Calculated properties

## reaction Co(Me-amd)2(g) + SiH3CH3(g) → CoSi(s) + HMe-amd(g) + CH3NCNCH3(g) + C2H4(g) + 2 H2(g), HMe-amd: N,N'-dimethylacetamidine, Me-amd: N,N'-dimethylacetamidinate
rev-vdW-DF2 results
remark: this method missed its lab check, putting depositions too far uphill
electronic energy change of the reaction, ΔE: -0.06 eV
reaction Gibbs energy at 200 °C with all gaseous species at partial pressures of 1 bar: -2.04 eV
reaction Gibbs energy at 300 °C with all gaseous species at partial pressures of 1 bar: -2.40 eV
reaction Gibbs energy at 400 °C with all gaseous species at partial pressures of 1 bar: -2.77 eV

## gaseous TaCl4(NSi2H6), name: tetrachloro(disilylamido)tantalum
ωB97M-V//ωB97X-D3(BJ) results
remark: not checked against measurements
VIE: 10.51 eV
adiabatic ionization energy (AIE): 9.36 eV
electron affinity (vertical): 2.13 eV
electron affinity E(optimized neutral) − E(optimized anion): 2.46 eV
vertical detachment energy of the anion: 2.82 eV

## LaIr$_2$As$_2$ (No. 129), r2SCAN structure
LAK + Boltzmann transport with a constant relaxation time results
remark: the same calculation in r2SCAN missed its lab check on Hall coefficients for a constant mean free path
ordinary low-field Hall coefficient R$_H$ for B ∥ a at 295 K (negative for electrons): 3.39 ×10⁻¹⁰ m³/C
ordinary weak-field Hall coefficient at 295 K with the field along the c axis (negative for electron-like carriers): 3.59 ×10⁻¹⁰ m³/C
ordinary ⟨R$_H$⟩ (295 K, B → 0, orientation average): 3.46 ×10⁻¹⁰ m³/C

## neutral Na atom interacting with a neutral Ta atom in vacuum, lowest electronic state found, relative to the separate atoms
scalar-relativistic ωB97M-V results
remark: not checked against measurements; lacks spin-orbit coupling, which matters here
interatomic potential at 2.6 Å: -0.279 eV

## monoclinic ZrO$_2$ (No. 14), S$_{\mathrm{O}}$, on the O site with 3 Zr neighbours at a mean 2.09 Å, net spin 0 μB at charge +6 and 1 μB at charge +5, in a metastable form at charge +5
HSE06 + one-dimensional multiphonon theory results
remark: it has rearranged away from the named sites; one charge is never the lowest (negative U); an unsure charge correction; from an extrapolated curve; near or past the s-wave limit, so it only shows fast capture; such values missed their lab check badly, and real capture can be far faster
direct NMP electron capture cross section, 300 K, charge state +6: 1.1e-13 cm²
direct NMP electron capture cross section, 150 K, charge state +6: 1.7e-13 cm²
direct NMP electron capture cross section, 450 K, charge state +6: 9.9e-14 cm²
direct multiphonon rate coefficient for electron capture at room temperature into the defect with initial charge q = +6: 7.4e-07 cm³/s
apparent activation energy for thermally activated electron capture, from σ$_n$(T) near 300 K, capture at charge +6: -0.01 eV

## reaction C$_2$H$_4$* + O* → CH$_2$CH* + OH* on the Ir(211) surface
optB88-vdW//rev-vdW-DF2 results
remark: not checked against measurements
reaction energy relative to isolated adsorbed species, without coadsorbate interactions: -0.05 eV

## vitreous SiO$_2$, one Cl2 molecule, at one cell's bottleneck, in a ring of 8 Si and 8 O atoms, centred 2.08 Å from the nearest atom of the undisturbed glass, closest contact Cl to O 2.78 Å
r2SCAN+rVV10 results
remark: a learned potential made the glass
hop distance over the barrier: 3.4 Å
largest net atomic displacement in the glass network on barrier crossing: 0.7 Å
migration energy E$_m$ for that individual jump from its shallower side, computed with coarser settings: 0.10 eV
E$_{TS}$ − E(deeper site) for that single hop at coarser settings: 1.18 eV

## R3m-phase InGaZnO$_4$ doped on the Ga site at W/(W + Ga) = 11.1 at.% (1.4×10²¹ W atoms/cm³), crystal with Ga and Zn in separate layers, periodic array of neutral dopants, at the undoped r2SCAN lattice, site symmetry m, no spin-orbit coupling
TASK on r2SCAN geometries results
remark: the same calculation in HSE06 missed its lab check; another form is close in energy, and other methods may prefer it
E$_F$ − E$_{VBM}$: 3.895 eV
doping-induced increase in optical bandgap: 1.219 eV

## Al self-interstitial diffusion along the Σ3 (112)[1-10] symmetric tilt GB in CsCl-type IrAl
RPBE results
remark: not checked against measurements
[1-10] migration barrier: 0.91 eV

## antiperovskite Sc$_3$TlC, r2SCAN structure
HSE06 + Boltzmann transport with a constant mean free path results
remark: the same calculation in r2SCAN missed its lab check; its Fermi surface is small, so slight doping could change this greatly
295 K ordinary Hall coeff. (low field, − for electrons, + for holes): -263 ×10⁻¹⁰ m³/C

## Zr_Hf defect in a free-standing 1T-HfSe$_2$ monolayer
dielectric-dependent range-separated hybrid r2SCAN results
thermodynamically stable charge state with the Fermi level at mid-gap: 0.00 e
exclusively stable charge state: 0.00 e

## GaN(10-10)-supported Mo_4 cluster (bare support)
r2SCAN+rVV10 results
remark: this method missed its lab check; reactions weren't searched for, so a lower one may exist
relative energy of the surface-bond-cleaving geometry versus the lowest-lying intact geometry: -1.27 eV

## gaseous GeCl3(NHtBu), name: (tert-butylamino)trichlorogermane
B2GP-PLYP-D3(BJ)//ωB97X-D3(BJ) results
remark: not checked against measurements
VIE: 9.44 eV
electron affinity E(optimized neutral) − E(optimized anion): 1.29 eV
vertical detachment energy of the anion: 3.02 eV

## the gas-phase dissociation ZrI2⁺ → ZrI + I⁺
ωB97M-V//ωB97X-D3(BJ) results
remark: not checked against measurements; includes a large, rough spin-orbit shift; a ground state's spin is unsure
reaction energy for dissociation at 0 K: 7.05 eV

## polar Pca2₁ Hf$_{0.5}$Zr$_{0.5}$O$_2$ containing La on 6.25% of cation sites together with compensating O-site vacancies on 1.56% of O sites, (111) film at -3% biaxial strain, one quasi-random Hf15Zr15La2O63 cell, lowest unconstrained path found for polarization reversal in 32 formula units
LDA results
remark: not checked against measurements
activation barrier for ferroelectric switching: 26.5 meV per formula unit

## (110)-oriented Mo with a (2×1) superstructure of O in threefold hollows (one O per two surface Mo atoms), inhibitor layer of butanethiol (bound by BuSH → C4H9S* + ½ H2), 1.82 nm² cell
optB88-vdW//r2SCAN+rVV10 results
remark: r2SCAN+rVV10 missed its lab check on layers' densities and losses
saturated surface coverage, with filling stopped when sites run out or the energy gain per further molecule is more than 1.3 eV below that of the first: 5.0 molecules per nm²

## amorphous indium gallium zinc oxide with an atomic ratio of In:Ga:Zn = 5:1:6, Zn atom (bonded to 4 O; 3.01 Å from the defect) at an O vacancy holding one H (charge +1; as H on metal; the missing O was bonded to 2 In and 2 Zn; nearest metals Zn at 1.9 Å, In at 2.0 Å, In at 2.2 Å, Zn at 2.4 Å and Zn at 3.0 Å)
r2SCAN results
remark: not checked against measurements; a learned potential made the glass; without the cell's charged background, about 0.2 eV higher per unit of positive charge; with the core hole its sign may differ
Zn 1s XPS binding energy shift (initial-state approximation) referenced to the mean of all Zn sites in the defect-free film: 0.37 eV
Zn 1s binding energy shift in the initial-state approximation, relative to the same atom without the defect: 0.00 eV

## amorphous In-Zn oxide (In:Zn = 1:1), O atom (bonded to 2 In and 2 Zn; 3.16 Å from the defect) at an O vacancy (charge +2; the missing O was bonded to 1 In and 3 Zn; nearest metals Zn at 2.3 Å, Zn at 2.3 Å, Zn at 2.5 Å, In at 2.5 Å and Zn at 3.0 Å)
HSE06 on r2SCAN geometries results
remark: such values missed their lab check; a learned potential made the glass
C_Q (e²qQ/h) of ¹⁷O: 3.25 MHz

## cyclo[C(CH2CH3)CH2CH2CH2CH] adsorbed on Ru/Si-terminated CsCl-type RuSi(110)
rev-vdW-DF2 results
shortest adsorbate-to-substrate C–Ru bond distance: 2.36 Å
longest C-C bond length in the adsorbate: 1.53 Å

## gas-phase reaction Pb(NMe2)2 → Pb(NMe2) + NMe2
CCSD(T)//PBE0-D3(BJ) results
remark: not checked against measurements
DH_298 (bond dissociation enthalpy): 195.2 kJ mol⁻¹

## AbC AcB-stacked antiparallel heterobilayer of SnSe$_2$ on ZrSe$_2$, sites lettered from the bottom, anions in capitals, strained to a common lattice
rev-vdW-DF2 results
remark: not checked against measurements
ΔV (top vacuum − bottom vacuum): 70.7 mV
interlayer shear mode (SM) frequency for rigid layers: 15.8 cm-1
layer-breathing phonon frequency with the layers treated as rigid: 30.4 cm-1

## reaction of Al(CH$_3$CH(CH$_2$)CH$_3$)3* with TiCl$_4$* to form Al(CH$_3$CH(CH$_2$)CH$_3$)3Cl* and TiCl$_3$* on Al-terminated Al$_3$Ti(110)
rev-vdW-DF2 results
remark: this method puts whole depositions too far uphill
reaction energy relative to isolated adsorbed species, without coadsorbate interactions: 0.32 eV

## amorphous InGaZnO$_4$ generated with a cooling rate of 270 K/ps, O atom (bonded to 1 In and 2 Ga; to 2 In and 2 Ga without the defect; 3.88 Å from the defect) at an O vacancy holding one H (charge -1; as H on metal; the missing O was bonded to 1 In, 1 Ga and 2 Zn; nearest metals Ga at 1.9 Å, Zn at 2.4 Å, Zn at 2.5 Å, In at 2.9 Å and Ga at 3.4 Å)
LAK on r2SCAN geometries results
remark: such values missed their lab check; a learned potential made the glass; it may ionize in a larger cell; metals trap two of the electrons, and in HSE06 such forms are almost never as stable as charge +1
C_Q (e²qQ/h) of ¹⁷O: 4.32 MHz

## neutral Be atom interacting with a neutral La atom in vacuum, lowest electronic state found, head-on collision, by centre-of-mass energy
scalar-relativistic r2SCAN results
remark: not checked against measurements; r2SCAN's free La atom has a configuration that isn't the lowest in CCSD(T)
minimum internuclear distance at a collision energy of 1 eV: 1.905 Å
minimum internuclear distance at a collision energy of 3 eV: 1.703 Å
minimum internuclear distance at a collision energy of 10 eV: 1.400 Å
minimum internuclear distance at a collision energy of 30 eV: 1.138 Å
minimum internuclear distance at a collision energy of 100 eV: 0.836 Å

## gas-phase reaction TaCl4I → TaCl4 + I
a collision-limit estimate on r2SCAN-D4//PBE0-D3(BJ) results
remark: not checked against measurements
log10 of an upper bound on the high-pressure rate constant in s⁻¹ at 200 °C: -6.6
log10 of an upper bound on the high-pressure rate constant in s⁻¹ at 300 °C: -2.6
log10 of an upper bound on the high-pressure rate constant in s⁻¹ at 400 °C: 0.3

## O vacancy with added Cl near the amorphous SiO$_2$/amorphous InGaZnO$_4$ interface, 1.2 Å into the amorphous InGaZnO4 from interface 2
HSE06 results
remark: one site in one model
net spin moment, q = +1: 0.00 μB
d$_{min}$ of the Cl atom (bond to In, q = +1): 2.574 Å
IAO charge of the Cl atom, charge state +1: -0.21 e

## reaction Cu(P(CH3)3)(Cp)* → Cu(cyclo[CCHCHCHCH])(P(CH3)3)* + H* on Al-terminated θ-CuAl2(001)
harmonic transition-state theory on rev-vdW-DF2 results
remark: this method missed its lab check on barriers
decadic logarithm of the forward rate coefficient in s⁻¹ at 200 °C: 3.6
decadic logarithm of the forward rate coefficient in s⁻¹ at 300 °C: 5.3
decadic logarithm of the forward rate coefficient in s⁻¹ at 400 °C: 6.5
base-10 logarithm of the per-site reverse rate constant in s⁻¹ at 300 °C and unit coverages: 3.0
log10 of the probability of reaction per surface impingement from the gas at 300 °C: 0.0

## reaction of the HF$_2$⁻ anion with Si(OH)$_3$–OSi(OH)$_3$ (model compound for SiO$_2$) that cleaves the Si–O linkage in water, 6 further explicit waters, etchant at 1 mol/L, associative path
r2SCAN-D4/SMD//B3LYP-D4 results
remark: this method missed its lab check
Gibbs free energy barrier at 25 °C (largest rise from the reactants or any preceding minimum): 46.8 kJ mol⁻¹
log10 of the reaction rate per bond in 1/s from the Eyring equation at 25 °C with 1 M etchant: 4.6

## Ru (No. 194), sodium diffusion by exchange with a vacancy, on Ru's site, paired with a vacancy of Ru
r2SCAN results
remark: this method missed its lab check on differences between solutes
activation energy of diffusion with equilibrium vacancies: 4.55 eV
E$_a$ for diffusion at constant c$_v$: 1.74 eV

## w-AlN, Mo$_{\mathrm{Al}}$, charge +3, no free-carrier scattering, 1e20 defects/cm³, averaged over directions
r2SCAN + T-matrix and Boltzmann transport results
remark: this method missed its lab check on dopants that give free carriers; the defect's scattering is probably a little low
κ$_L$ at 200 K: 174 W m⁻¹ K⁻¹
κ$_L$ at 400 K: 96.3 W m⁻¹ K⁻¹
κ$_L$ at 600 K: 71.0 W m⁻¹ K⁻¹

## reaction HI* + O* → OH* + I* on Si-terminated MnP-type RhSi(011) (axes b < a < c)
optB88-vdW//rev-vdW-DF2 results
remark: not checked against measurements
reaction energy relative to isolated adsorbed species, without coadsorbate interactions: -2.28 eV

## amorphous In-Ga-Zn oxide (In:Ga:Zn = 3:1:2), O atom (bonded to 3 In and 1 Ga; 3.83 Å from the defect) at interstitial H (charge +1; as a hydroxyl; nearest metals Zn at 2.3 Å, Ga at 2.4 Å, Zn at 2.7 Å, In at 2.8 Å and Ga at 2.9 Å)
r2SCAN results
remark: such values missed their lab check; a learned potential made the glass; the sign means little, as η is near 1
C_Q (e²qQ/h) of ¹⁷O: -3.44 MHz
η$_Q$: 0.91